Calculated properties

| Formula | Space group | System | Method | Result |
|---|---|---|---|---|
| Br6HfV | P-31m | - | optPBE-vdW | magnetic moment 0.00 μB/atom |
| CoNi2 | I4/mmm | -0.5% biaxial strain in the (001) plane | PBEsol | calculated energy band gap 0.00 eV |
| TiRuCu4 | F-43m | on the lattice of TiAgCu4 | WC | electronic density of states near the Fermi level (within about 0.2 eV) 1.112 states/eV per atom |
| rock-salt ScN | Fm-3m | - | TPSS | electronic density of states near the Fermi level (within about 0.2 eV) 0.020 states/eV per atom |